Computed values

| Formula | Case | Theory | Remark | Shortest Mo–C bond [Å] | Mo-C bond length (max) [Å] | r(Mo_ads–Si_surf) [Å] | Vertical position with respect to the top non-H surface atom prior to adsorption [Å] |
|---|---|---|---|---|---|---|---|
| dried amorphous SiO2, with strained, exposed Si and 1.4 free OH per nm² | Mo atom (bonded to 12 C, and to Si of the surface) of intact adsorbed Mo(C6H6)2, coverage 0.69 per nm² | r2SCAN+rVV10 | one small patch, and a learned potential made the glass; the surface is metastable, as it has a lower form | 2.26 | 2.37 | 2.96 | 1.3 |